Computed values

crystal & space group & case & method & remark & result \\
\hline
orthorhombic MnRh$_6$Sc & Pmmm, orthorhombic & neutral Sc$_{\mathrm{Mn}}$ center, periodic cell with 32 atoms & r2SCAN+rVV10 & - & D(E) averaged from about 0.4 eV below to about 0.4 eV above E$_F$ 0.931 states/eV per atom; spin polarization near E$_F$ 4.96 %; total magnetization of the cell 3.584 μB; largest single-site spin moment (m$_{max}$) 3.845 μB \\
monoclinic Au$_2$Sn$_2$Sr & P2$_1$/m, monoclinic & - & PET-OMat-S (machine-learned potential) & - & frequency of the lowest Γ-point optical mode (negative values denote imaginary frequencies) 25.24 cm⁻¹ \\
trigonal IKO$_6$Pt(11$\bar{2}$0) & P312, trigonal & film thickness 10.4 Å & HSE06 & - & calculated E$_g$ 2.25 eV \\
monoclinic MgSSe$_3$Zn$_3$(010) & Cm, monoclinic & film thickness 10.0 Å & MS1 & - & ionisation energy 6.08 eV \\
triclinic As$_3$Ga$_2$In$_4$Sb$_3$ & P1, triclinic & neutral Ga$_{\mathrm{Sb}}$ center (next to 1 Ga and 3 In), 36-atom supercell, elemental reference states & PET-MAD-S 1.6 (machine-learned potential) & - & energy of formation 1.21 eV \\
orthorhombic Al$_2$AsIn$_8$PSb$_8$ & C222, orthorhombic & - & PET-OMat-S (machine-learned potential) & - & ΔE$_f$ -0.12 eV per atom \\
rhombohedral AsBa$_2$GaPt$_6$(11$\bar{2}$0) & R$\bar{3}$m, rhombohedral & film thickness 13.4 Å & PBEsol & - & work function Φ 4.38 eV \\
MgZr2Rh & P4mm & neutral Rh vacancy, 32-atom cell & TPSS & - & D(E) averaged from about 0.4 eV below to about 0.4 eV above E$_F$ 0.645 states/eV per atom \\
hexagonal Al$_5$Mn(10$\bar{1}$0) & P6$_3$22, hexagonal & film thickness 4.1 Å & r2SCAN & - & magnetic moment 0.49 μB/atom \\
KNa2P & Pmmn & (100) surface, 14.7 Å film & r2SCAN+rVV10 & - & ionisation energy 3.28 eV \\
tetragonal Ag$_2$BaInSe$_4$ & I$\bar{4}$2m, tetragonal & - & LDA & doubtful: it includes the strain energy of another functional's geometry & ΔE$_f$ -0.69 eV per atom \\
triclinic MnRh$_2$Se$_6$ & P$\bar{1}$, triclinic & - & PBEsol & - & D(E) averaged from about 0.4 eV below to about 0.4 eV above E$_F$ 0.455 states/eV per atom; spin polarization near E$_F$ -26.45 %; largest single-site spin moment (m$_{max}$) 1.903 μB \\
BaLaRu2Ge2 & P4mm & - & LDA & - & D(E) averaged from about 0.4 eV below to about 0.4 eV above E$_F$ 0.673 states/eV per atom \\
L12 Rh$_3$Ti & - & Pb$_{\mathrm{Ti}}$ center, on 1 of 8 sublattice sites & HSE06 & - & energy of substitution 2.74 eV \\
hexagonal CrCu$_3$Pd$_3$(0001) & P6$_3$/m, hexagonal & film thickness 6.6 Å & r2SCAN & not the ground state & work function Φ 4.92 eV \\
tetragonal BCoLaN & P4/nmm, tetragonal & - & LDA & - & D(E) averaged from about 0.2 eV below to about 0.2 eV above E$_F$ 0.280 states/eV per atom \\